{"formula": "Os3(CO)10ClH(s)", "case": "molecular solid, P-1, 2 f.u. per primitive cell", "xc": "r²SCAN-D4//rev-vdW-DF2", "remark": "the same calculation in rev-vdW-DF2 missed its lab check on differences between like compounds", "static sublimation energy (no vibrations) [kJ/mol]": 105.3, "sublimation enthalpy at 298 K [kJ/mol]": 100.7, "D4 dispersion part of the static sublimation energy [kJ/mol]": 72.7}
{"formula": "ScF3(100) slab at its fivefold-coordinated site", "case": "ligand transfer F* + SiBr4 → Br* + SiFBr3, which hands Br to a top Sc atom (originally bonded to 5 F), 1.62 nm^2 surface supercell", "xc": "rev-vdW-DF2//r²SCAN+rVV10", "remark": "r2SCAN+rVV10 missed its lab check on barriers", "activation barrier (from the adsorbed state) [eV]": 0.26, "transition-state energy (relative to the separated reactants) [eV]": -0.29, "reverse barrier (from the adsorbed products) [eV]": 0.36}
{"formula": "amorphous In-Ga-Zn-O (In:Ga:Zn = 5:1:3)", "case": "Zn atom (bonded to 4 O; to 5 O without the defect; 3.64 Å from the defect) at an O vacancy (charge +2; the missing O was bonded to 1 In, 1 Ga and 1 Zn; nearest metals Ga at 1.8 Å, Zn at 2.1 Å, In at 2.4 Å, Zn at 3.3 Å and In at 3.4 Å)", "xc": "r2SCAN meta-GGA", "remark": "not checked against measurements; a learned potential made the glass; without the cell's charged background, about 0.2 eV higher per unit of positive charge; with the core hole its sign may differ", "initial-state Zn 1s binding-energy shift (relative to its element's mean in the defect-free film) [eV]": 0.01, "initial-state Zn 1s binding-energy shift (relative to the same atom without the defect) [eV]": 0.23}
{"formula": "hydroxylated anatase TiO2(001) surface (4.7 terminal OH/nm²)", "case": "C atom (in C6H16N, which has no bond to the surface; bonded to 3 H and C; one of 3 alike) of reacted NEt3 (turned into C6H16N (with H from the slab, with no bond to the surface)), surface coverage 0.78 nm⁻²", "xc": "r²SCAN+rVV10", "remark": "the real surface's full reconstruction is left out; other products may be lower", "bond length C-H [Å]": 1.09, "bond length C-C [Å]": 1.52, "height above the adsorbate-free surface's top heavy atom [Å]": 2.5}
{"formula": "gaseous MgCp(vinyl)", "case": "name: (cyclopentadienyl)(vinyl)magnesium", "xc": "ωB97M-V//ωB97X-D3(BJ)", "C 2p share of the orbital emptied by vertical ionization [%]": 98, "root-mean-square radius of the orbital emptied by vertical ionization [Å]": 1.8}
{"formula": "amorphous InGaO_x (In/Ga = 1/2)", "case": "O atom (bonded to 1 In and 2 Ga; 2.93 Å from the defect) at an O vacancy (charge 0; the missing O was bonded to 1 In and 2 Ga; nearest metals Ga at 1.2 Å, In at 2.2 Å, Ga at 2.6 Å, Ga at 2.8 Å and Ga at 3.5 Å)", "xc": "r2SCAN meta-GGA", "remark": "such values missed their lab check; a learned potential made the glass", "quadrupole coupling C_Q of ¹⁷O [MHz]": 4.99, "field-gradient asymmetry η": 0.12}
{"formula": "surface of dried amorphous SiO2, with exposed Si atoms under strain and 1.4 free OH per square nanometre", "case": "C atom (in C7H6O; bonded to H and 2 C; one of 5 alike) of reacted benzaldehyde (inserted into a surface Si-O bond), surface coverage 0.69 nm⁻²", "xc": "r²SCAN ΔSCF on r²SCAN+rVV10 geometries", "remark": "not checked against measurements; one small patch, and a learned potential made the glass; the surface is metastable, as it has a lower form; other products may be lower", "core-level C 1s binding-energy shift (relative to C bonded to H and 2 C in gaseous benzaldehyde, a mean over 5 such atoms) [eV]": -0.98, "initial-state part of the C 1s shift (relative to C bonded to H and 2 C in gaseous benzaldehyde, a mean over 5 such atoms) [eV]": -0.39, "final-state (screening) part of the C 1s shift (relative to C bonded to H and 2 C in gaseous benzaldehyde, a mean over 5 such atoms) [eV]": -0.59}
{"formula": "amorphous Ga-Zn oxide (Ga:Zn = 1:2)", "case": "O atom (bonded to 1 Ga and 3 Zn; 3.22 Å from the defect) at an O vacancy with one H 2.1 Å away (charge +1; as H on metal; the missing O was bonded to 3 Ga; the metals nearest to the vacant site are Ga at 1.9 Å, Ga at 2.2 Å, Ga at 2.4 Å, Zn at 2.6 Å and Zn at 2.7 Å)", "xc": "r2SCAN meta-GGA", "remark": "such values missed their lab check; a learned potential made the glass", "quadrupole coupling C_Q of ¹⁷O [MHz]": 3.56, "field-gradient asymmetry η": 0.85}